Computed values

An O atom (bonded to 2 Ga; 3.09 Å from the defect) at an O vacancy (charge +2; the missing O was bonded to 2 In and 1 Zn; nearest metals Zn at 2.0 Å, In at 2.0 Å, In at 2.6 Å, Ga at 3.1 Å and Ga at 3.2 Å) in amorphous InGaZnO₄ quenched at 270 K/ps was studied in r2SCAN (remark: not checked against measurements; a learned potential made the glass; without the cell's charged background, about 0.2 eV higher per unit of positive charge; with the core hole its sign may differ), where its initial-state chemical shift of the O 1s binding energy from its mean in the defect-free film equals -0.01 eV and its change in the atom's initial-state O 1s binding energy on introducing the defect equals 0.27 eV.
An O atom (bonded to 2 Ga and 1 Zn; to 1 In, 1 Ga and 1 Zn without the defect; 1.89 Å from the defect) at an O vacancy holding one H (charge -1; as H on metal; the missing O was bonded to 2 Ga and 1 Zn; nearest metals Ga at 1.7 Å, Ga at 1.9 Å, Zn at 2.4 Å, Ga at 2.6 Å and Ga at 3.7 Å) in amorphous In-Ga-Zn oxide (In:Ga:Zn = 2:1:1) was studied in r2SCAN (remark: not checked against measurements; a learned potential made the glass; the structure isn't a minimum in HSE06; metals trap two of the electrons, and in HSE06 such forms are almost never as stable as charge +1; without the cell's charged background, about 0.2 eV higher per unit of positive charge; with the core hole its sign may differ), where its initial-state chemical shift of the O 1s binding energy from its mean in the defect-free film equals 0.28 eV and its change in the atom's initial-state O 1s binding energy on introducing the defect equals -0.11 eV.
An O atom (bonded to 1 In and 2 Zn; 3.80 Å from the defect) at interstitial H (charge +1; as a hydroxyl; nearest metals Zn at 2.4 Å, Zn at 2.5 Å, Zn at 2.6 Å, Zn at 2.6 Å and Zn at 2.7 Å) in amorphous In-Zn oxide (In:Zn = 1:5) was studied in r2SCAN (remark: not checked against measurements; a learned potential made the glass; includes a lasting rearrangement of the glass; without the cell's charged background, about 0.2 eV higher per unit of positive charge; with the core hole its sign may differ), where its initial-state chemical shift of the O 1s binding energy from its mean in the defect-free film equals -0.84 eV and its change in the atom's initial-state O 1s binding energy on introducing the defect equals -0.09 eV.
Within r2SCAN, an O atom (of a hydroxyl; neighbours In at 2.26 Å (which has 5 O), In at 2.27 Å (6 O), In at 2.31 Å (4 O); H at 0.997 Å; 1.0 Å from the defect) at an O vacancy holding two H (charge +2; as one H on metal and a hydroxyl; the missing O was bonded to 3 In; nearest metals In at 2.0 Å, In at 2.2 Å, In at 2.2 Å, Ga at 3.0 Å and Zn at 3.1 Å) in amorphous In-Ga-Zn oxide (In:Ga:Zn = 4:2:3) (remark: not checked against measurements; a learned potential made the glass; without the cell's charged background, about 0.2 eV higher per unit of positive charge; with the core hole its sign may differ) is found to have an initial-state chemical shift of the O 1s binding energy from its mean in the defect-free film of 0.98 eV and a change in the atom's initial-state O 1s binding energy on introducing the defect of 1.57 eV.
Within r2SCAN, an O atom (bonded to 3 In and 1 Ga; 3.01 Å from the defect) at an O vacancy holding two H (charge +2; as one H on metal and a hydroxyl; the missing O was bonded to 1 In and 2 Ga; nearest metals Ga at 2.0 Å, In at 2.0 Å, Ga at 2.5 Å, Zn at 3.5 Å and Ga at 3.5 Å) in a-In–Ga–Zn–O with cation ratio In:Ga:Zn = 2:3:1 (remark: not checked against measurements; a learned potential made the glass; without the cell's charged background, about 0.2 eV higher per unit of positive charge; with the core hole its sign may differ) is found to have an initial-state chemical shift of the O 1s binding energy from its mean in the defect-free film of 0.32 eV and a change in the atom's initial-state O 1s binding energy on introducing the defect of -0.01 eV.
Within r2SCAN, an O atom (bonded to 4 In; 3.31 Å from the defect) at an O vacancy holding one H (charge +1; as H on metal; the missing O was bonded to 4 In; nearest metals In at 2.0 Å, In at 2.5 Å, In at 2.6 Å, In at 3.0 Å and In at 3.7 Å) in In₂O₃ (amorphous) (remark: not checked against measurements; a learned potential made the glass; without the cell's charged background, about 0.2 eV higher per unit of positive charge; with the core hole its sign may differ) is found to have an initial-state chemical shift of the O 1s binding energy from its mean in the defect-free film of 0.23 eV and a change in the atom's initial-state O 1s binding energy on introducing the defect of -0.02 eV.
Within r2SCAN, an O atom (bonded to 3 In and 1 Zn; 3.79 Å from the defect) at interstitial H (charge +1; as a hydroxyl; nearest metals In at 2.4 Å, In at 2.6 Å, Ga at 2.7 Å, In at 3.1 Å and In at 3.3 Å) in a-In–Ga–Zn–O with cation ratio In:Ga:Zn = 2:2:1 (remark: not checked against measurements; a learned potential made the glass; includes a lasting rearrangement of the glass; without the cell's charged background, about 0.2 eV higher per unit of positive charge; with the core hole its sign may differ) is found to have an initial-state chemical shift of the O 1s binding energy from its mean in the defect-free film of 0.20 eV and a change in the atom's initial-state O 1s binding energy on introducing the defect of 0.03 eV.
An O atom (bonded to 2 In and 1 Ga; 1.66 Å from the defect) at interstitial H (charge +1; as a hydroxyl; nearest metals In at 2.7 Å, Ga at 2.7 Å, In at 2.7 Å, In at 2.8 Å and In at 2.9 Å) in a-In–Ga–Zn–O with cation ratio In:Ga:Zn = 4:1:1 was studied in r2SCAN (remark: not checked against measurements; a learned potential made the glass; without the cell's charged background, about 0.2 eV higher per unit of positive charge; with the core hole its sign may differ), where its initial-state chemical shift of the O 1s binding energy from its mean in the defect-free film equals 0.50 eV and its change in the atom's initial-state O 1s binding energy on introducing the defect equals 0.43 eV.